Calculated properties

Crystal  Symmetry  Case  Theory  Remark  Result  measured
orthorhombic SrLaZn2Si2  Pmma  -  TM  doubtful: it includes the strain energy of another functional's geometry  energy of formation -0.54 eV per atom  -
tetragonal YSc4Ru5  P4/mmm  -  r2SCAN  -  density 7.577 g/cm³; mean distance to the nearest neighbour 2.791 Å; lattice constant a 3.236 Å; lattice constant c 16.20 Å; mean distance from the Ru site to its first shell of neighbours 2.950 Å  -
YTaO4  P-4m2  at 7.5 GPa  r2SCAN  without LO-TO splitting  top optical phonon 706 cm⁻¹  YTaO4 (M fergusonite (monoclinic)) at ambient pressure: highest zone-centre phonon = 825 cm⁻¹ (Raman-active modes only, Raman spectroscopy)
YTiVIr2  I-4m2  -  PBEsol  -  lowest optical phonon at the zone centre (negative if imaginary) 113.2 cm⁻¹  -